r2SCAN meta-GGA predicts that an Al4 Fe1 Tc3(101) slab (Pmma) has a work function of 4.23 eV.